Within r2SCAN+rVV10, tetragonal KSrCa3Co8GaGe7 (space group I4mm) is found to have a V/N of 18.6 Å³/atom.
Ba2Y2O5 (space group Ima2) was studied in r²SCAN, where its V/N equals 18.6 Å³/atom.
Within r2SCAN+rVV10, Ag2S5 (space group C2) is found to have a V/N of 20.9 Å³/atom.
Within r2SCANh, Hf2N2Po (space group Immm) is found to have a V/N of 19.7 Å³/atom.